Calculated properties

The C$_{\mathrm{i}}$–V$_{\mathrm{Al}}$ center in ZrAl$_{3}$ in I4/mmm (vacancy on the 4d Al site, in a hole beside the vacant site, D023 structure) was studied in r²SCAN + defect scattering theory (remark: not checked against measurements), where its orientationally averaged specific residual resistivity (dilute limit) equals 26.8 μΩ cm per at.%, its dρ_0,a/dc (c → 0) equals 21.5 μΩ cm per at.% and its specific residual resistivity along the c axis (dilute limit) equals 37.5 μΩ cm per at.%.